Simulation summary

When TaNbCN (P3m1) (3/3 SL) is calculated with MS2, the density of electronic states g(E) within roughly 0.4 eV on either side of the Fermi level is 0.463 states/eV per atom. We ran GGA-PBE on hcp scandium (P63/mmc) and found that its density of electronic states g(E) within roughly 0.4 eV on either side of the Fermi level is 1.761 states/eV per atom. We ran GGA-PBE on Ni3SeS (P3) (3/3 SL) and found that its density of electronic states g(E) within roughly 0.4 eV on either side of the Fermi level is 0.484 states/eV per atom. We ran WC on PdNiSeTe (P3m1) and found that its density of electronic states g(E) within roughly 0.4 eV on either side of the Fermi level is 0.621 states/eV per atom. When Pt (Fm-3m) is calculated with GGA-PBEsol, the density of electronic states g(E) within roughly 0.4 eV on either side of the Fermi level is 1.487 states/eV per atom. When AlAg (P4/mmm) (3/3 SL) is calculated with PBEsol+SOC, the density of electronic states g(E) within roughly 0.4 eV on either side of the Fermi level is 0.364 states/eV per atom. When ZrWN2 (P-3m1) is calculated with GGA-PBE, the density of electronic states g(E) within roughly 0.4 eV on either side of the Fermi level is 0.334 states/eV per atom. When beta-SrSi2 (I41/amd) is calculated with r2SCAN+rVV10, the density of electronic states g(E) within roughly 0.4 eV on either side of the Fermi level is 0.281 states/eV per atom. We ran r²SCAN on HfTiZr2N4 (Cm) (1/1 SL) and found that its density of electronic states g(E) within roughly 0.4 eV on either side of the Fermi level is 0.365 states/eV per atom. When Ni2Pt2GeSi3 (Pm) (1 + 1 superlattice) is calculated with LDA, the density of electronic states g(E) within roughly 0.4 eV on either side of the Fermi level is 0.324 states/eV per atom. When NaCl-type mercury oxide is calculated with GGA-PBE (remark: doubtful: the average over energy may be far from the value at the Fermi level itself, and can even change the other way), the density of electronic states g(E) within roughly 0.4 eV on either side of the Fermi level is 0.188 states/eV per atom. We ran SCAN on IrPt (P-6m2) (1/1 SL) and found that its density of electronic states g(E) within roughly 0.4 eV on either side of the Fermi level is 1.473 states/eV per atom. We ran GGA-PBE on Ti2TaAlC2 (P63/mmc) and found that its density of electronic states g(E) within roughly 0.4 eV on either side of the Fermi level is 0.347 states/eV per atom. We ran GGA-PBEsol on IrNiPtCu3 (P3m1) (1/1 SL) and found that its density of electronic states g(E) within roughly 0.4 eV on either side of the Fermi level is 0.846 states/eV per atom, its spin polarisation near the Fermi level is -15.02 % and its highest spin moment of any atom is 0.578 μ_B. We ran GGA-PBE on ZrNbCN (P4mm) (4/4 SL) and found that its density of electronic states g(E) within roughly 0.4 eV on either side of the Fermi level is 0.351 states/eV per atom. We ran GGA-PBEsol on LiSc (P4/nmm) (4/4 SL) and found that its density of electronic states g(E) within roughly 0.4 eV on either side of the Fermi level is 1.231 states/eV per atom. When Pd2CoNiGe2Si2 (Pm) (1/1 SL) is calculated with LDA, the density of electronic states g(E) within roughly 0.4 eV on either side of the Fermi level is 0.315 states/eV per atom. When CoRhNi2Cu2 (P3m1) (1/1 SL) is calculated with GGA-PBEsol, the density of electronic states g(E) within roughly 0.4 eV on either side of the Fermi level is 1.145 states/eV per atom, the spin polarisation near the Fermi level is -44.16 % and the highest spin moment of any atom is 1.640 μ_B. We ran revPBE on Ta2NbVC2 (P3m1) (1/1 SL) and found that its density of electronic states g(E) within roughly 0.4 eV on either side of the Fermi level is 0.448 states/eV per atom. We ran GGA-PBEsol on MnFeCo2Pd2Ni2 (Pmmm) (1 + 1 superlattice) and found that its density of electronic states g(E) within roughly 0.4 eV on either side of the Fermi level is 0.973 states/eV per atom, its spin polarisation near the Fermi level is -27.67 % and its highest spin moment of any atom is 3.203 μ_B. When Ti4CoNiCu2 (P4mm) (1/1 SL) is calculated with MS2, the density of electronic states g(E) within roughly 0.4 eV on either side of the Fermi level is 0.794 states/eV per atom, the spin polarisation near the Fermi level is -12.16 % and the highest spin moment of any atom is 1.384 μ_B. When PdPtGeSi (Pm) (1 + 1 superlattice) is calculated with PW91, the density of electronic states g(E) within roughly 0.4 eV on either side of the Fermi level is 0.270 states/eV per atom. When Ti4CN (I-4m2) is calculated with GGA-PBE, the density of electronic states g(E) within roughly 0.4 eV on either side of the Fermi level is 0.582 states/eV per atom. We ran GGA-PBE on PtNiGe2 (Pmn21) and found that its density of electronic states g(E) within roughly 0.4 eV on either side of the Fermi level is 0.338 states/eV per atom.